Calculated properties

compound  symmetry  case  theory  remark  highest Γ-point phonon frequency [cm-1]
laitakarite (Bi4Se3)  -  (0001) plane strained biaxially by +2%  rVV10  without LO-TO splitting  146
CdAlSiN3  P21  -  PET-MAD-S 1.6 (machine-learned potential)  without LO-TO splitting  891
HfSe  P63/mmc  -  HSE06  without LO-TO splitting  205
tetragonal AuRu2Y3  P4/mmm, #123  uniaxially strained by +3% along [100]  HSE06  without LO-TO splitting  216